SOGGA predicts that the point defect Ga(Zn) in intermetallic Sr2Ag3Zn (Fmmm, no. 69) (1 out of 6) has a density of states within about 0.4 eV of the Fermi level of 0.532 states/eV per atom.